Calculated properties

According to rev-vdW-DF2//r2SCAN+rVV10, HNMe2 adsorbed on bare α-quartz SiO2(0001), closed by siloxane bridges (adsorbed without dissociation, 0.70/nm²) (remark: not checked against measurements) has a binding energy to the surface (negative if bound) of -0.28 eV.